Relaxed structures from a DFT study of Hf on Si's site at the 90° Shockley partial in Si (Fd-3m)

They can include metastable forms and reference structures, such as a clean host or a free molecule. Learned potentials proposed many of the starting structures, and made any amorphous part.

The defect in the dipole's cell (HfSi575, charge -2), relaxed in r2SCAN:
576
Lattice="18.8433 -18.9121 -0.0004 21.0148 18.9121 -0.0003 0 0 15.3992" pbc="T T T"
Si 16.456 -12.988 0.048
Si 23.084 -12.992 0.044
Si 18.671 -12.202 0.04
Si 25.258 -12.159 0.035
Si 11.928 -9.845 0.035
Si 18.633 -9.842 -0.002
Si 14.164 -9.047 0.002
Si 9.706 -5.779 0.049
Si 30.724 5.8 0.048
Si 26.268 9.056 0.014
Si 21.793 9.852 0.002
Si 28.499 9.868 0.037
Si 15.164 12.168 0.028
Si 21.755 12.213 0.039
Si 17.338 13.001 0.037
Si 23.97 13.003 0.05
Si 21.008 -16.151 0.1
Si 16.557 -15.348 0.087
Si 7.478 -6.647 0.054
Si 9.698 -3.365 0.069
Si 31.809 -2.947 0.081
Si 5.066 -2.744 0.107
Si 35.361 2.76 0.099
Si 8.655 2.896 0.127
Si 30.734 3.382 0.068
Si 4.342 3.568 0.1
Si 32.951 6.669 0.053
Si 17.235 15.354 0.09
Si 23.869 15.363 0.09
Si 19.412 16.162 0.094
Si 37.94 -0.392 0.178
Si 2.477 0.403 0.187
Si 35.683 0.402 0.235
Si 4.735 -0.389 0.255
Si 31.49 -0.651 0.399
Si 9.099 0.617 0.527
Si 29.312 -0.675 1.26
Si 11.367 0.622 1.436
Si 15.756 -0.399 1.698
Si 26.363 -5.92 1.838
Si 26.413 -3.578 1.8
Si 13.149 -3.473 1.826
Si 19.878 -3.548 1.829
Si 28.633 -2.882 1.778
Si 15.445 -2.741 1.822
Si 22.111 -2.75 1.821
Si 22.421 -0.405 1.78
Si 18.011 0.392 1.76
Si 24.706 0.368 1.762
Si 18.305 2.739 1.82
Si 11.788 2.905 1.786
Si 20.54 3.549 1.836
Si 14.004 3.592 1.804
Si 14.063 5.932 1.841
Si 15.289 -9.838 1.93
Si 21.941 -9.845 1.918
Si 28.519 -9.798 1.862
Si 17.518 -9.057 1.918
Si 24.138 -9.037 1.905
Si 30.726 -6.779 1.851
Si 17.546 -6.696 1.876
Si 24.153 -6.693 1.866
Si 19.775 -5.906 1.868
Si 13.083 -5.85 1.881
Si 25.011 2.725 1.869
Si 27.321 3.476 1.893
Si 20.648 5.907 1.872
Si 27.365 5.867 1.914
Si 16.271 6.699 1.866
Si 22.878 6.702 1.886
Si 9.691 6.797 1.86
Si 16.286 9.044 1.903
Si 22.908 9.065 1.921
Si 11.902 9.814 1.859
Si 18.482 9.853 1.916
Si 25.137 9.856 1.935
Si 17.693 -16.142 2.022
Si 19.891 -15.35 2.017
Si 13.094 -13.01 1.983
Si 19.785 -12.994 1.971
Si 15.318 -12.208 1.967
Si 21.983 -12.199 1.963
Si 10.818 -9.013 1.961
Si 10.828 -6.612 1.962
Si 32.909 -5.982 1.961
Si 6.321 -5.878 1.984
Si 32.846 -3.651 2.035
Si 6.247 -3.507 2.02
Si 34.976 -2.756 2.023
Si 8.469 -2.643 2.029
Si 31.964 2.662 2.018
Si 5.442 2.77 2.035
Si 34.183 3.526 2.012
Si 7.573 3.66 2.039
Si 7.511 5.991 1.967
Si 29.618 6.646 1.967
Si 29.616 9.047 1.961
Si 18.439 12.208 1.957
Si 25.11 12.226 1.969
Si 20.637 13.004 1.968
Si 20.53 15.361 2.012
Si 22.727 16.154 2.022
Si 1.404 -0.398 2.105
Si 39.009 0.409 2.101
Si 34.617 -0.405 2.188
Si 5.806 0.422 2.203
Si 32.331 0.313 2.34
Si 8.088 -0.306 2.388
Hf 27.72 0.626 2.831
Si 12.388 -0.304 3.431
Si 14.68 0.401 3.598
Si 29.617 -3.734 3.728
Si 25.323 -2.86 3.731
Si 12.028 -2.644 3.744
Si 19.085 -0.403 3.688
Si 21.333 0.41 3.702
Si 15.015 2.745 3.721
Si 17.238 3.534 3.748
Si 10.784 3.754 3.736
Si 18.623 -9.853 3.849
Si 25.221 -9.825 3.836
Si 20.835 -9.068 3.839
Si 27.418 -9.049 3.789
Si 14.199 -6.657 3.811
Si 20.847 -6.718 3.799
Si 27.412 -6.729 3.77
Si 29.627 -6.04 3.763
Si 16.448 -5.897 3.798
Si 23.055 -5.933 3.79
Si 23.118 -3.597 3.756
Si 16.546 -3.539 3.754
Si 18.8 -2.751 3.752
Si 25.613 -0.567 3.752
Si 21.625 2.757 3.759
Si 23.882 3.552 3.772
Si 17.338 5.891 3.786
Si 23.986 5.914 3.806
Si 10.787 6.06 3.773
Si 13.006 6.739 3.771
Si 19.552 6.698 3.8
Si 26.232 6.69 3.831
Si 13.002 9.061 3.786
Si 19.578 9.057 3.836
Si 15.201 9.832 3.832
Si 21.793 9.853 3.85
Si 16.551 -15.351 3.94
Si 16.451 -12.992 3.899
Si 23.084 -12.992 3.894
Si 18.665 -12.21 3.891
Si 25.257 -12.158 3.886
Si 11.944 -9.816 3.886
Si 14.177 -9.031 3.852
Si 7.479 -6.646 3.904
Si 9.708 -5.779 3.9
Si 9.7 -3.364 3.918
Si 31.73 -2.844 3.944
Si 28.542 2.814 3.916
Si 30.822 3.491 3.927
Si 30.765 5.871 3.907
Si 32.981 6.712 3.905
Si 26.264 9.068 3.854
Si 28.5 9.869 3.887
Si 15.164 12.166 3.877
Si 21.756 12.213 3.887
Si 17.337 13.003 3.886
Si 23.97 13.004 3.899
Si 17.234 15.356 3.937
Si 23.87 15.363 3.94
Si 19.412 16.162 3.945
Si 21.008 -16.151 3.95
Si 5.067 -2.744 3.957
Si 37.937 -0.392 4.033
Si 2.477 0.403 4.036
Si 35.354 2.759 3.954
Si 8.655 2.896 3.977
Si 4.342 3.568 3.95
Si 4.736 -0.389 4.104
Si 35.679 0.402 4.093
Si 31.183 -0.559 4.275
Si 9.1 0.617 4.378
Si 28.8 -0.477 5.011
Si 11.369 0.622 5.287
Si 15.754 -0.401 5.547
Si 28.594 -2.794 5.575
Si 22.346 -0.39 5.648
Si 18.012 0.393 5.61
Si 24.574 0.405 5.601
Si 11.788 2.905 5.636
Si 28.519 -9.798 5.711
Si 30.726 -6.78 5.695
Si 17.544 -6.695 5.73
Si 24.147 -6.699 5.72
Si 19.772 -5.906 5.722
Si 26.356 -5.934 5.697
Si 13.083 -5.85 5.733
Si 26.414 -3.6 5.656
Si 13.149 -3.472 5.678
Si 19.871 -3.549 5.687
Si 15.444 -2.742 5.674
Si 22.098 -2.743 5.68
Si 18.305 2.739 5.67
Si 24.978 2.747 5.684
Si 14.005 3.59 5.654
Si 20.537 3.551 5.686
Si 27.26 3.566 5.736
Si 14.063 5.931 5.691
Si 20.646 5.909 5.721
Si 16.271 6.698 5.716
Si 22.877 6.705 5.735
Si 9.692 6.797 5.709
Si 11.902 9.814 5.708
Si 13.095 -13.005 5.837
Si 19.784 -12.996 5.822
Si 15.32 -12.205 5.821
Si 21.982 -12.201 5.814
Si 15.29 -9.836 5.783
Si 21.939 -9.848 5.77
Si 17.518 -9.057 5.771
Si 10.817 -9.01 5.814
Si 24.136 -9.042 5.759
Si 10.828 -6.61 5.814
Si 32.902 -5.965 5.794
Si 6.322 -5.877 5.834
Si 32.829 -3.626 5.849
Si 27.334 5.924 5.772
Si 7.512 5.992 5.817
Si 29.603 6.655 5.821
Si 16.286 9.043 5.752
Si 22.908 9.067 5.77
Si 29.614 9.053 5.817
Si 18.482 9.853 5.765
Si 25.136 9.857 5.785
Si 18.44 12.208 5.805
Si 25.111 12.227 5.818
Si 20.638 13.003 5.818
Si 17.693 -16.143 5.872
Si 19.891 -15.351 5.867
Si 6.249 -3.506 5.869
Si 34.967 -2.754 5.865
Si 8.469 -2.642 5.879
Si 31.971 2.68 5.884
Si 5.443 2.769 5.885
Si 34.189 3.534 5.872
Si 7.574 3.66 5.889
Si 20.53 15.36 5.861
Si 22.728 16.154 5.872
Si 1.406 -0.399 5.956
Si 34.567 -0.411 6.016
Si 39.011 0.409 5.95
Si 32.261 0.314 6.143
Si 5.807 0.422 6.051
Si 8.088 -0.305 6.237
Si 27.991 0.329 7.179
Si 12.389 -0.304 7.281
Si 29.608 -3.699 7.522
Si 25.713 -0.39 7.461
Si 14.682 0.402 7.451
Si 27.422 -9.051 7.641
Si 27.418 -6.732 7.621
Si 29.625 -6.015 7.594
Si 23.081 -5.888 7.639
Si 16.538 -3.544 7.608
Si 23.177 -3.532 7.602
Si 18.791 -2.753 7.609
Si 25.397 -2.738 7.565
Si 12.028 -2.644 7.596
Si 19.06 -0.403 7.556
Si 21.293 0.415 7.572
Si 15.016 2.745 7.572
Si 28.386 2.658 7.608
Si 21.618 2.76 7.611
Si 17.239 3.533 7.599
Si 23.876 3.555 7.614
Si 10.785 3.754 7.587
Si 17.34 5.889 7.635
Si 10.788 6.06 7.623
Si 13.007 6.739 7.62
Si 13.003 9.061 7.634
Si 23.085 -12.992 7.745
Si 18.67 -12.203 7.741
Si 25.258 -12.159 7.736
Si 11.927 -9.843 7.737
Si 18.632 -9.843 7.7
Si 25.223 -9.825 7.687
Si 14.163 -9.046 7.704
Si 20.845 -9.05 7.69
Si 14.191 -6.668 7.663
Si 20.869 -6.692 7.65
Si 16.439 -5.904 7.651
Si 23.981 5.918 7.659
Si 19.553 6.698 7.65
Si 26.221 6.718 7.692
Si 19.58 9.056 7.685
Si 26.256 9.087 7.718
Si 15.2 9.839 7.676
Si 21.794 9.852 7.7
Si 28.497 9.874 7.741
Si 15.159 12.176 7.714
Si 21.757 12.212 7.737
Si 17.336 13.003 7.733
Si 23.972 13.002 7.75
Si 21.009 -16.152 7.8
Si 16.556 -15.348 7.791
Si 16.455 -12.989 7.75
Si 7.479 -6.643 7.756
Si 9.707 -5.777 7.751
Si 9.7 -3.363 7.77
Si 31.75 -2.875 7.792
Si 5.068 -2.744 7.806
Si 35.36 2.761 7.804
Si 8.656 2.896 7.827
Si 30.718 3.39 7.765
Si 4.343 3.568 7.8
Si 30.718 5.807 7.753
Si 32.947 6.672 7.754
Si 17.23 15.357 7.78
Si 23.872 15.362 7.788
Si 19.409 16.162 7.79
Si 37.923 -0.394 7.871
Si 2.482 0.403 7.884
Si 35.656 0.398 7.918
Si 4.739 -0.389 7.953
Si 31.301 -0.593 8.166
Si 9.1 0.617 8.227
Si 29.027 -0.596 9.041
Si 11.368 0.622 9.138
Si 15.748 -0.401 9.407
Si 24.653 0.411 9.413
Si 30.723 -6.768 9.531
Si 26.36 -5.917 9.538
Si 26.417 -3.576 9.495
Si 13.146 -3.475 9.529
Si 19.884 -3.544 9.534
Si 28.63 -2.879 9.45
Si 15.441 -2.743 9.528
Si 22.114 -2.733 9.523
Si 22.397 -0.385 9.471
Si 17.999 0.393 9.475
Si 18.302 2.739 9.524
Si 24.978 2.754 9.533
Si 11.79 2.905 9.486
Si 27.271 3.496 9.541
Si 14.007 3.59 9.506
Si 20.535 3.553 9.54
Si 14.065 5.931 9.541
Si 15.288 -9.839 9.632
Si 21.943 -9.843 9.618
Si 28.521 -9.8 9.562
Si 17.518 -9.056 9.62
Si 24.139 -9.035 9.606
Si 17.548 -6.694 9.579
Si 24.154 -6.69 9.566
Si 32.908 -5.978 9.645
Si 13.08 -5.852 9.584
Si 19.777 -5.901 9.571
Si 20.644 5.91 9.575
Si 27.342 5.875 9.595
Si 16.273 6.697 9.563
Si 22.874 6.705 9.588
Si 9.693 6.796 9.56
Si 16.287 9.042 9.594
Si 22.906 9.068 9.623
Si 11.901 9.822 9.551
Si 18.484 9.851 9.614
Si 25.132 9.865 9.646
Si 17.696 -16.142 9.721
Si 19.893 -15.349 9.717
Si 13.089 -13.014 9.682
Si 19.787 -12.993 9.671
Si 15.315 -12.209 9.668
Si 21.985 -12.197 9.663
Si 10.812 -9.017 9.663
Si 10.825 -6.615 9.664
Si 6.32 -5.877 9.686
Si 32.841 -3.646 9.702
Si 6.247 -3.506 9.72
Si 34.974 -2.758 9.715
Si 8.469 -2.642 9.73
Si 31.953 2.664 9.718
Si 5.443 2.769 9.735
Si 34.175 3.526 9.713
Si 7.574 3.66 9.739
Si 7.512 5.991 9.667
Si 29.597 6.641 9.666
Si 29.612 9.042 9.664
Si 18.441 12.206 9.651
Si 25.108 12.232 9.675
Si 20.639 13.002 9.666
Si 20.531 15.358 9.707
Si 22.729 16.152 9.719
Si 1.405 -0.399 9.798
Si 39.01 0.409 9.786
Si 34.606 -0.41 9.876
Si 5.807 0.422 9.903
Si 32.321 0.319 10.029
Si 8.089 -0.305 10.088
Si 12.385 -0.304 11.135
Si 28.033 0.327 11.061
Si 25.745 -0.392 11.303
Si 14.676 0.402 11.306
Si 29.635 -3.735 11.405
Si 23.187 -3.527 11.447
Si 25.41 -2.735 11.416
Si 12.025 -2.645 11.446
Si 19.088 -0.404 11.399
Si 21.338 0.412 11.407
Si 15.016 2.745 11.425
Si 10.784 3.753 11.436
Si 18.633 -9.842 11.549
Si 25.223 -9.823 11.535
Si 20.847 -9.047 11.538
Si 27.42 -9.047 11.488
Si 14.191 -6.669 11.512
Si 20.873 -6.689 11.498
Si 27.416 -6.725 11.466
Si 29.635 -6.043 11.453
Si 16.442 -5.903 11.499
Si 23.087 -5.883 11.486
Si 16.544 -3.544 11.457
Si 18.799 -2.752 11.455
Si 28.4 2.659 11.452
Si 21.625 2.759 11.461
Si 17.24 3.536 11.453
Si 23.88 3.554 11.465
Si 17.338 5.893 11.488
Si 23.984 5.913 11.508
Si 10.788 6.059 11.473
Si 13.006 6.742 11.467
Si 19.553 6.697 11.505
Si 26.233 6.681 11.528
Si 13.001 9.065 11.479
Si 19.578 9.056 11.538
Si 15.204 9.826 11.523
Si 21.01 -16.151 11.649
Si 16.554 -15.347 11.637
Si 16.455 -12.988 11.598
Si 23.085 -12.991 11.594
Si 18.67 -12.201 11.59
Si 25.259 -12.157 11.585
Si 11.927 -9.845 11.585
Si 14.163 -9.047 11.552
Si 7.478 -6.648 11.605
Si 9.705 -5.781 11.6
Si 9.698 -3.366 11.619
Si 31.771 -2.894 11.647
Si 35.357 2.761 11.648
Si 30.727 3.387 11.611
Si 4.343 3.569 11.649
Si 30.719 5.802 11.599
Si 32.947 6.669 11.602
Si 26.263 9.062 11.561
Si 21.793 9.849 11.554
Si 28.497 9.866 11.589
Si 15.17 12.157 11.559
Si 21.755 12.211 11.589
Si 17.341 12.998 11.581
Si 23.968 13.004 11.604
Si 17.24 15.351 11.627
Si 23.868 15.363 11.641
Si 19.416 16.16 11.638
Si 5.066 -2.744 11.657
Si 37.95 -0.393 11.719
Si 2.475 0.403 11.732
Si 8.655 2.896 11.676
Si 4.734 -0.389 11.802
Si 35.699 0.405 11.766
Si 31.327 -0.612 12.016
Si 9.098 0.618 12.079
Si 29.054 -0.613 12.902
Si 11.365 0.622 12.989
Si 26.424 -3.578 13.347
Si 28.641 -2.889 13.314
Si 15.757 -0.401 13.251
Si 22.426 -0.386 13.321
Si 18.018 0.392 13.318
Si 24.686 0.408 13.27
Si 11.787 2.905 13.336
Si 28.52 -9.799 13.41
Si 30.731 -6.784 13.39
Si 17.55 -6.693 13.428
Si 24.156 -6.69 13.414
Si 13.079 -5.854 13.432
Si 19.78 -5.899 13.418
Si 26.362 -5.919 13.389
Si 13.147 -3.475 13.378
Si 19.889 -3.542 13.381
Si 15.441 -2.743 13.373
Si 22.123 -2.732 13.37
Si 18.312 2.74 13.376
Si 24.985 2.748 13.383
Si 20.548 3.548 13.395
Si 27.279 3.478 13.399
Si 14.003 3.594 13.354
Si 14.062 5.934 13.39
Si 20.65 5.906 13.427
Si 27.35 5.86 13.447
Si 16.27 6.701 13.416
Si 22.883 6.695 13.443
Si 9.691 6.796 13.408
Si 11.903 9.81 13.405
Si 13.092 -13.011 13.531
Si 19.787 -12.993 13.52
Si 15.318 -12.207 13.517
Si 21.985 -12.197 13.512
Si 15.29 -9.838 13.481
Si 21.943 -9.843 13.467
Si 17.52 -9.054 13.469
Si 10.813 -9.02 13.511
Si 24.139 -9.034 13.455
Si 10.826 -6.618 13.512
Si 32.921 -6.006 13.489
Si 6.32 -5.878 13.534
Si 32.871 -3.683 13.542
Si 7.512 5.991 13.516
Si 29.6 6.635 13.515
Si 16.284 9.046 13.451
Si 29.612 9.038 13.513
Si 22.91 9.06 13.476
Si 25.139 9.848 13.492
Si 18.481 9.853 13.466
Si 18.439 12.208 13.505
Si 25.111 12.221 13.522
Si 20.637 13.004 13.518
Si 17.695 -16.141 13.569
Si 19.893 -15.349 13.565
Si 6.246 -3.507 13.569
Si 34.99 -2.767 13.562
Si 8.467 -2.643 13.579
Si 39.012 0.41 13.646
Si 31.962 2.667 13.566
Si 5.442 2.769 13.585
Si 34.182 3.53 13.563
Si 7.573 3.66 13.589
Si 20.529 15.36 13.56
Si 22.726 16.155 13.572
Si 1.406 -0.397 13.653
Si 34.65 -0.414 13.71
Si 32.388 0.329 13.835
Si 5.803 0.421 13.751
Si 8.085 -0.306 13.937
Si 28.08 0.282 14.937
Si 12.387 -0.304 14.979
Si 14.68 0.404 15.149
Si 19.097 -0.407 15.249
Si 25.777 -0.402 15.172
Si 27.421 -9.049 15.337
Si 20.873 -6.69 15.347
Si 27.419 -6.728 15.316
Si 29.639 -6.046 15.306
Si 16.441 -5.904 15.346
Si 23.087 -5.886 15.335
Si 29.645 -3.736 15.27
Si 16.543 -3.544 15.302
Si 23.185 -3.53 15.297
Si 18.798 -2.752 15.301
Si 25.41 -2.742 15.268
Si 12.027 -2.645 15.294
Si 21.352 0.401 15.255
Si 28.415 2.634 15.318
Si 15.015 2.747 15.271
Si 21.641 2.749 15.319
Si 17.239 3.537 15.298
Si 23.907 3.533 15.331
Si 10.784 3.755 15.286
Si 17.339 5.893 15.336
Si 10.786 6.061 15.322
Si 13.006 6.741 15.32
Si 13.002 9.063 15.335
Si 25.223 -9.825 15.384
Si 20.847 -9.048 15.387
Si 14.192 -6.668 15.36
Si 23.995 5.899 15.367
Si 19.553 6.698 15.351
Si 26.244 6.67 15.382
Si 19.578 9.057 15.387
Si 15.201 9.834 15.382
